The (100) surface of URh2Ge2 (P4/nmm) (8.3 Å film) was studied in PBEsol (remark: not the ground state), where its surface formation energy equals 1.47 J m⁻². Within r2SCAN, Ag2InSe2S (0 1 0) (Cc) (12.5 Å film) is found to have a WF of 5.92 eV. Within HSE06, the (110) surface of Y3Cu4Zn2 (C2/m) (11.6 Å film) (remark: doubtful: it includes the strain energy of another functional's geometry) is found to have a surface formation energy of 1.24 J m⁻². Within CAM-B3LYP, CaZnCdTeO6 (R3) is found to have a calculated energy gap of 6.70 eV. Within r²SCAN+rVV10, a neutral Cd vacancy (V(Cd)) in TlCdF2Cl (P4mm) (30-atom cell, from the pure elements) is found to have an E_form of 4.05 eV. Within PBEsol, P replacing N (P(N)) (site 4 of 5) in Ti6Cr2C3N5 (P1) (1 in 10) is found to have a substitutional energy of 3.65 eV. Within HSE06, neutral Ca on the Al site (Ca(Al)) in calcium platinum aluminum germanide CaPt2AlGe (P4/nmm) (30-atom cell) is found to have a density of states within about 0.4 eV of the Fermi energy of 0.419 states/eV per atom. Within r2SCAN, BaPb2Nb2O8 (R3m) is found to have a ΔHf of -2.50 eV atom⁻¹. The (001) surface of SrPb2F6 (Immm) (6.2 Å film) was studied in r²SCAN+rVV10+SOC, where its surface formation energy equals 0.43 J m⁻². Sb replacing Te (Sb(Te)) (site 1 of 2) in ordered Cd0.25Zn0.75S0.5Te0.5 (P3m1) (1 in 8) was studied in HSE06 (remark: doubtful), where its calculated widest band gap in the vicinity of the Fermi level equals 0.735 eV, its net spin magnetisation per cell equals 0.000 μ_B and its maximum spin magnetic moment on a single atom equals 0.000 μ_B. A (10-10) slab of Sc-Ru-In compound ScRuIn (P-62m) (17.5 Å film) was studied in PBEsol, where its WF equals 4.27 eV. Within r²SCAN+rVV10, monoclinic germanium dioxide (0 0 1) (9.6 Å film) is found to have an ionisation energy of 7.99 eV.